α-cristobalite SiO₂(101) slab bearing 4.9 single silanols (≡Si-OH) per square nanometer of surface, band of the Si-O stretch of OH bonded to Si (mixed with the bend of OH bonded to Si; motion of the slab's own bonds; 5 modes per cell) at the reacting site after the step Hf-O-H* + AlMe3 → Hf-O-AlMe2* + CH4 (earlier: HfCl4 binds at O-H and loses Cl as HCl, then H2O replaces the grafted group's Cl with OH, releasing HCl (three times)), 1.6 nm² cell
functional: DFT-PBEsol
remark: not checked against measurements; the product may have lower forms
absolute IR intensity A per cell (E-field perpendicular to the surface): 170 km/mol